HSE06 on r2SCAN geometries predicts that an In atom (bonded to 6 O; 3.29 Å from the defect) at interstitial H (charge -1; as H on metal; nearest metals In at 1.9 Å, In at 2.1 Å, In at 2.9 Å, In at 3.3 Å and In at 3.4 Å) in In2O3 in the amorphous state (remark: such values missed their lab check, which had only other elements; a learned potential made the glass; usually not the lowest form at this charge) has a quadrupole coupling constant C_Q of ¹¹⁵In of -185 MHz.
r2SCAN+rVV10 predicts that the band of the bend of CH bonded to two C (the 2nd highest in wavenumber of 3 such; one mode per cell) at the reacting site after the step aniline → NHPh* + H* (aniline dissociates at a bond to H) on clean Co(0001) (computational cell 0.8 nm² in area) (remark: such values missed their lab check in r2SCAN+rVV10; the product may have lower forms) has an ω_harm of 885 cm^-1.
PBEsol predicts that the band of the bend of CH bonded to two C and two Mo (mixed with the bend of CH bonded to two C and Mo; C-C stretch of CH bonded to two C and Mo; the 4th highest in wavenumber of 7 such; 2 modes per cell) at the reacting site before the step C5H5* + H* → CpH (earlier: CpH dissociates at a bond to H) on bare Mo(110) (1.1 nm² cell) (remark: not checked against measurements) has an I_IR per cell (E ⊥ surface) of 1.4 km/mol.
HSE06 on r2SCAN geometries predicts that an O atom (bonded to 1 In, 1 Ga and 1 Zn; 2.75 Å from the defect) at an O vacancy holding one H (charge +1; as H on metal; the missing O was bonded to 1 In and 2 Ga; nearest metals Ga at 1.8 Å, In at 2.3 Å, Zn at 2.8 Å, Zn at 2.8 Å and Zn at 3.1 Å) in amorphous phase of In-Ga-Zn-O with 1:2:1 cation stoichiometry (remark: such values missed their lab check; a learned potential made the glass) has a ¹⁷O C_Q of 5.41 MHz.
PBEsol on r2SCAN geometries predicts that an Ag atom dissolved interstitially in amorphous La2Si2O7 (charge +1, Fermi level at the gap centre, ⟨lowest-energy site⟩ averaged over the simulation cells) (remark: not checked against measurements; a learned potential made the glass; the glass settled further in some cells) has an E_sol (ref. bulk Ag) of 1.23 eV and a solution energy relative to an isolated Ag atom of -1.86 eV.
r2SCAN+rVV10 predicts that the reaction GeCl4(g) → GeCl3* + Cl* (dissociative adsorption; GeCl3 goes to the Ge rest atom and Cl to the Ge adatom) at an adatom and the nearest rest atom (bare Ge and bare Ge) on 2×2 adatom structure of clean Ge(111) (slab model with a 1.66 nm² lateral cell) (remark: this method missed its lab check on barriers; the saddle may be that of another motion) has an activation barrier from the adsorbed state of 0.02 eV, a transition-state energy relative to the separated reactants of -0.50 eV, an energy barrier of the reverse step of 1.47 eV and a max(E_j − E_i) over all states i and later states j of the reaction path of 0.02 eV.
HISS gives Zn on Zr's site in monoclinic ZrO2 (space group P21/c) (net spin 1 μB at charge -1 and 0 μB at charge -2) (remark: one charge is never the lowest (negative U); this method missed its lab check) a (−1/−2) double acceptor level above the valence band of 1.60 eV and a (−1/−2) double acceptor level below the conduction band of 4.53 eV.
optB88-vdW//rev-vdW-DF2 predicts that SiH2I2 adsorbed on Si-terminated tetragonal MoSi2(112) precovered with 3.6 (Cp) per nm² (slab area 1.65 × 10⁻¹⁴ cm² per cell) (remark: the same calculation in rev-vdW-DF2 missed its lab check on clean surfaces; the search may have missed a lower arrangement of the layer; the clean surface's cell may differ in width) has a change in adsorption energy relative to the clean surface (positive = weaker binding) of 0.15 eV.
HSE06 ΔSCF on r2SCAN+rVV10 geometries gives a C atom (bonded to 3 H and C; one of 4 alike) of intact adsorbed Si(OEt)4 on clean (001)-oriented monoclinic HfO2 surface (adsorbate coverage of 0.95 per nm²) (remark: its lab check passed, but had no case like this; the surface is metastable, as it has a lower form; partly dissociated, with a bond stretched by over 18%; at best metastable, as a reacted form is lower) a C 1s binding energy (referenced to the vacuum level of the adsorbate-free surface, calibrated to one measured line) of 290.45 eV.
HSE06 (relaxed in HSE06) gives H interstitial in amorphous In-W-Zn-O (In:W:Zn = 3:1:2) (155-atom supercell, sample 1) (remark: a learned potential made the glass; not checked against measurements; the RPA puts such levels lower in energy) a (+1/-1) transition level below the conduction band minimum (most stable site for each charge state, hydride only for charge -1) of -0.31 eV and a +1/-1 transition level depth below the conduction band edge, from the global-minimum site of each charge state of 0.00 eV.
r2SCAN predicts that a Ge vacancy near the interface of Al2O3 on Ge(001) (0.6 Å into the Ge from interface 1, the upper (001) face of Ge against Al2O3, at a site bonded to 2 Ge + 2 O) (remark: one site in one model; one charge is only metastable; the defect moves or rebonds away from this site; includes a wider rearrangement of the stack; its rebonding leaves an atom further out short of a bond; not converged with the cell's size; the same calculation in HSE06 missed its lab check) has a -2/-3 trap level above the germanium valence band edge of 0.57 eV and a -2/-4 trap level above the germanium valence band edge of 0.35 eV.
HISS predicts that a Si dangling bond (backed by two Si and one Ge, a centre of the Pb family) near the interface of SiO2 on Si0.5Ge0.5(001) strained to Si (0.9 Å into the Si0.5Ge0.5 from interface 1, total charge 0, reaction: Si-Cl + H2O → Si-OH + HCl) (remark: one path at one site in one model; not checked against measurements) has a forward energy barrier of 0.71 eV, an E_TS − E_FS of 0.27 eV and a ΔE = E_final − E_initial of 0.43 eV.
HSE06 on r2SCAN+rVV10 geometries gives layered hexagonal (flat-constrained) AlN anion-doped with O on 6.25% of anion sites and charge-compensated by vacancies on 2.08% of cation sites (clamped to the wurtzite phase's (0001) plane at -1% biaxial strain, Al47N45O3 cell) (remark: this method missed its lab check) a calculated band gap (counting any defect levels) of 5.0 eV.
PBEsol (partly with r2SCAN force constants) + T-matrix predicts that the nitrogen interstitial in α-aluminum(III) oxide (space group No. 167) (q = -3) (remark: not checked against measurements; the defect's scattering is probably a little low; a charged defect's resonance can depend on the cell's size) has a f_res,min from the phonon scattering phase shifts, sharp or broad resonance of 5.3 THz.
r2SCAN-D4/SMD//B3LYP-D4 gives the aqueous cleavage of the Si-O bond of Si(OSiH3)2F-OSiH3 (a cluster model of SiO2) by acid hydrolysis with H3O⁺ (3 further explicit waters, etchant at 1 mol/L, associative path) (remark: this method missed its lab check; the change with temperature is unreliable; probably too high, as the hydronium must stay beside the bond) a log₁₀(k_TST/s⁻¹) per bond (80 °C, [etchant] = 1 M) of -1.2 and a log₁₀(k_TST/s⁻¹) per bond (160 °C, [etchant] = 1 M) of -0.6.
r2SCAN+rVV10 gives Sr-Sn co-doped wurtzite AlN with 25% Sr and 25% Sn on the cation sites (zero stress, one Al24Sr12Sn12N48 SQS supercell, coherent switching path through the planar layered-hexagonal structure) (remark: this method missed its lab check; real films switch at far lower fields) an intrinsic E_c from the steepest slope of the path (forward) of 38.0 MV/cm and an intrinsic E_c from the steepest slope of the path (backward) of 32.4 MV/cm.